Crystal	Case	Functional	Remark	Bond dissociation energy at 0 K [eV]
dissociation of TaOI into TaO and I in the gas phase	-	PBE0-D3(BJ)//ωB97X-D3(BJ)	not checked against measurements; includes a large, rough spin-orbit shift; a ground state's spin is unsure	3.15
the gas-phase dissociation AlH(OtBu) → AlH + OtBu	-	r2SCAN-D4//ωB97X-D3(BJ)	not checked against measurements	3.66
dissociation of gaseous AlH(NH₂) into AlH and NH₂	-	CCSD(T)//ωB97X-D3(BJ)	not checked against measurements	3.05
gas-phase dissociation IrCp(NMe3) → IrCp + NMe3	-	PBE0-D3(BJ)//ωB97X-D3(BJ)	not checked against measurements	1.76
the gas-phase dissociation TeH(SH) → TeH + SH	-	r2SCAN-D4//ωB97X-D3(BJ)	not checked against measurements	2.09
gas-phase dissociation SiMe2(CF3) → SiMe(CF3) + CH3	-	ωB97M-V//ωB97X-D3(BJ)	not checked against measurements	2.60
dissociation of TaHF into TaF and H in the gas phase	-	CCSD(T)//ωB97X-D3(BJ)	not checked against measurements; a ground state's spin is unsure; spin-contaminated	2.65
the gas-phase dissociation TiS → Ti + S	-	ωB97M-V//ωB97X-D3(BJ)	not checked against measurements; a ground state's spin is unsure	4.37
the gas-phase dissociation ZnCl2(AsH3) → ZnCl2 + AsH3	-	CCSD(T)//ωB97X-D3(BJ)	not checked against measurements	0.28
dissociation of gaseous Mg(OH)₂ into Mg(OH) and OH	-	ωB97M-V//ωB97X-D3(BJ)	not checked against measurements	4.70
the gas-phase dissociation BClI → BCl + I	-	B2GP-PLYP-D3(BJ)//ωB97X-D3(BJ)	not checked against measurements	1.97
the gas-phase dissociation SnCl3(dmae) → SnCl2(dmae) + Cl	dmae: 2-dimethylaminoethoxo	B2GP-PLYP-D3(BJ)//ωB97X-D3(BJ)	not checked against measurements	3.55
dissociation of InCl₂(OCH₂CF₃) into InCl(OCH₂CF₃) and Cl in the gas phase	-	r2SCAN-D4//ωB97X-D3(BJ)	not checked against measurements	3.68
the gas-phase dissociation RuBr4 → RuBr3 + Br	-	ωB97M-V//ωB97X-D3(BJ)	not checked against measurements	1.88
gas-phase dissociation GeHMe2 → GeHMe + CH3	-	CCSD(T)//ωB97X-D3(BJ)	not checked against measurements	2.12
gas-phase dissociation AlMePh → AlMe + Ph	-	ωB97M-V//ωB97X-D3(BJ)	not checked against measurements	2.20